First-principles data

hexagonal Mo₄NbTaP₆ [P6̄m2] by HSE06 => density of states within about 0.4 eV of the Fermi energy 0.361 states/eV per atom
rhombohedral Nb₃TiCN₃ (112̄0) [R3m], 6.2 Å slab by r²SCAN+SOC => E_vac − EF 3.51 eV